First-principles data

Task: estimate the r2SCAN shifted to the HSE06 gap result for apatite-type Sr5(AsO4)3F.
Answer: n_∞ 1.69, ε_inf 2.84, refractive index at 589 nm 1.70, birefringence Δn at long wavelengths 0.003, birefringence at 589 nm 0.003 and Abbe no. 59

Q: What does r2SCAN meta-GGA give for Sc4CoGa12 (Im-3m)?
A: The 3d orbital population per Sc atom (occupied states) is 2.0, the centroid of the occupied Sc 3d PDOS (E_F = 0) is -2.23 eV, the 3d orbital population per Co atom (occupied states) is 8.0, the centroid of the occupied Co 3d PDOS (E_F = 0) is -1.72 eV, the 4s orbital population per Ga atom (occupied states) is 1.1 and the centroid of the occupied Ga 4s PDOS (E_F = 0) is -6.52 eV.

Task: estimate the r2SCAN meta-GGA result for YMn2Si2 (I4/mmm).
Answer: 4d orbital population per Y atom (occupied states) 2.3, centroid of the occupied Y 4d PDOS (E_F = 0) -2.70 eV, 3d orbital population per Mn atom (occupied states) 5.9, centroid of the occupied Mn 3d PDOS (E_F = 0) -2.17 eV, 3p orbital population per Si atom (occupied states) 3.1 and centroid of the occupied Si 3p PDOS (E_F = 0) -3.32 eV

Q: What does r2SCAN meta-GGA give for Fe2Co4Ge2C (I4/mmm)?
A: The E_form is 0.03 eV/atom.

Q: What does r2SCAN meta-GGA give for BaSrZnO3 (Cmcm)?
A: The 5p orbital population per Ba atom (occupied states) is 5.9, the occupied Ba 5p band centre relative to the VBM is -11.11 eV, the 3d orbital population per Zn atom (occupied states) is 9.9, the occupied Zn 3d band centre relative to the VBM is -5.07 eV, the 2p orbital population per O atom (occupied states) is 5.4 and the occupied O 2p band centre relative to the VBM is -1.31 eV.

Task: estimate the r2SCAN+rVV10 result for CrTe3 (P21/c).
Answer: effective mass of electrons 0.84 m_e

Task: estimate the r2SCAN meta-GGA result for Ni3Ga2Al2 (R-3m).
Answer: real part of the relative permittivity at 633 nm -4.4 and imaginary dielectric function ε_2(633 nm) 9.3

Task: estimate the r2SCAN meta-GGA result for Ta2Cr3B4 (P21/c).
Answer: bulk modulus B_0 308 GPa

Task: estimate the r2SCAN meta-GGA result for HfTi3Sb2 (I4mm).
Answer: interband contribution to ε_2 at 3 eV 12 and interband contribution to ε_2 at 5 eV 10

Task: estimate the r2SCAN with spin–orbit coupling result for SrAg6O4 (Pnna).
Answer: valence-band spin-splitting energy 0.00 meV, linear-in-k valence-band spin-splitting parameter 0.00 eV Å, conduction-band spin splitting 0.00 meV and conduction-band spin-splitting coefficient α 0.00 eV Å

Task: estimate the r2SCAN+rVV10 result for K3Bi3NpSe8 (R-3m).
Answer: basal-plane hole effective mass 1.0 m_e

Task: estimate the r2SCAN meta-GGA result for Na6CoSe4 (P6_3mc).
Answer: electron DOS effective mass 9.0 m_e, 300 K effective density of conduction-band states N_C 6.8e+20 per cm³, energy of the next same-spin conduction band above the lowest conduction band 0.06 eV, effective hole mass 15 m_e, DOS effective mass m*_DOS (holes) 17 m_e and valence band effective density of states N_v at 300 K 1.7e+21 per cm³

Task: estimate the r2SCAN+rVV10 result for Ba2RhZnN (P4/mmm).
Answer: real part of the relative permittivity at 633 nm -0.95 and imaginary dielectric function ε_2(633 nm) 10

Task: estimate the r2SCAN meta-GGA result for Li4TiTcO6 (C2).
Answer: E_form -2.43 eV/atom

Task: estimate the r2SCAN meta-GGA result for Sr2Ca3Ga4 (P2_1/c).
Answer: DOS(E_F) 0.69 per eV per atom

Q: What does r2SCAN meta-GGA give for TiPd6Sn (P4/mmm)?
A: The bare Drude plasma energy is 2.92 eV, the minimum Drude plasma frequency over polarization directions is 2.85 eV, the solar absorptance at zero transmittance is 36 %, the daylight transmittance of a 10 nm film is 11 %, the hyperbolic bandwidth is 0.00 eV and the interband ε_2 averaged over 800–2500 nm is 44.

Q: What does r2SCAN meta-GGA give for Ba2Sn2Ge (C2/m) (remark: metallic, and in good metals electrons carry most of the heat)?
A: The K/μ is 2.61, the longitudinal sound velocity is 2.81 km/s, the shear wave velocity is 1.42 km/s, the average elastic wave velocity v_m is 1.59 km/s, the Debye temperature is 145 K and the theoretical minimum κ_L is 0.30 W/(m K).

Task: estimate the r2SCAN meta-GGA result for VMnRuGa (F-43m) (remark: metallic, and in good metals electrons carry most of the heat).
Answer: K/μ 2.16, longitudinal sound velocity 5.57 km/s, shear wave velocity 2.98 km/s, average elastic wave velocity v_m 3.33 km/s, Debye temperature 418 K and theoretical minimum κ_L 1.1 W/(m K)

Task: estimate the r2SCAN+rVV10 result for NbPtTe5 (Cmcm).
Answer: real part of the relative permittivity at 633 nm 5.4 and imaginary dielectric function ε_2(633 nm) 13

Task: estimate the r2SCAN+rVV10 result for MnIn2SeS3 (P1).
Answer: K/μ 2.12, longitudinal sound velocity 3.66 km/s, shear wave velocity 1.97 km/s, average elastic wave velocity v_m 2.20 km/s, Debye temperature 223 K and theoretical minimum κ_L 0.49 W/(m K)

Q: What does r2SCAN meta-GGA give for monoclinic Cu2SiS3 (Cc)?
A: The EFG V_zz (Si) is -3.36 ×10²¹ V/m² and the η of the EFG at Si is 0.66.

Task: estimate the r2SCAN+U+rVV10 result for VF4 (vanadium(IV) fluoride) (C2/m).
Answer: magnetization 0.19 T

Q: What does r2SCAN meta-GGA give for V2Mn3Si (Cmmm)?
A: The average volume per atom is 13.3 Å3/atom.

Q: What does r2SCAN meta-GGA give for Zr4Rh3Ge (Pm)?
A: The Drude plasma frequency is 2.05 eV, the Fermi velocity v_F (rms) is 2.39 ×10⁵ m/s, the product of resistivity and mean free path is 29.6 ×10⁻¹⁶ Ω m², the smallest principal plasma frequency is 1.81 eV, the largest principal plasma frequency is 2.38 eV and the figure of merit ρλ along the optimal transport axis is 22.9 ×10⁻¹⁶ Ω m².